PET-OMat-S (machine-learned potential) predicts that AlB2-type B2Ti (P6/mmm, no. 191) has a formation energy of -1.04 eV per atom. Experiment gives it a formation enthalpy of -77.4 kcal/mol, or -1.12 eV/atom (298 K, oxygen bomb calorimetry). DFT (r2SCAN) gives Ba2CdO6Ru (Fm-3m, no. 225) a formation energy of -1.99 eV per atom. hybrid DFT (HSE06) gives AlAuNiPd3 (P-6m2, no. 187) (remark: doubtful: it includes the strain energy of another functional's geometry) a formation energy of -0.33 eV per atom. DFT (r2SCAN) predicts that BaSb (P63/mmc, no. 194) has a formation energy of -1.17 eV per atom. hybrid DFT (HSE06) predicts that CaCrH6 (R-3) has a formation energy of 0.04 eV per atom. DFT (r2SCAN) gives Ni3O6Pt (R3, no. 146) (remark: not the ground state) a formation energy of -0.96 eV per atom. PET-OMat-S (machine-learned potential) predicts that GeLi2Lu2Pd2Si (R3m, no. 160) has a formation energy of -0.72 eV per atom. hybrid DFT (HSE06) predicts that MnIrNiAl (Pmmm) (remark: doubtful: it relaxed to a cell whose proportions differ from the given one's by over 8%) has a formation energy of -0.72 eV per atom.